First-principles data

tetragonal tantalum phosphide (I41md), freestanding 0.57 nm (001) film, asymmetrically terminated, 4 atomic layers with Ta topmost, top-side adsorbate: H (ordered, 9 atoms/nm²), temperature 300 K, transport axis: in-plane <100> with the larger conductance, atomic-sphere-projected by r2SCAN (remark: the relaxation wasn't fully converged; magnetic here, unlike the bulk, perhaps spuriously; functionals differ widely on its moments) => relative contribution of adsorbed hydrogen to the ballistic conductance 0.2 %, ballistic conductance projected onto layer 1 from the top (Ta), normalised to the total 61.3 %, ballistic conductance projected onto layer 2 from the top (P), normalised to the total 3.7 %, ballistic conductance projected onto layer 3 from the top (Ta), normalised to the total 24.4 %, ballistic conductance projected onto layer 4 from the top (P), normalised to the total 10.4 %
TaN (P-6m2), free-standing 1.3 nm thick (0001) film, 9 atomic layers, both faces Ta-terminated, with 6.7 F atoms/nm² adsorbed in an ordered layer on the top face, 300 K, current along [11-20], by projection on atomic spheres by r2SCAN (remark: a slightly lower magnetic state may exist) => ballistic conductance projected onto layer 6 from the top (N), normalised to the total 0.2 %, ballistic conductance projected onto layer 7 from the top (Ta), normalised to the total 6.4 %, ballistic conductance projected onto layer 8 from the top (N), normalised to the total 3.1 %, ballistic conductance projected onto layer 9 from the top (Ta), normalised to the total 69.1 %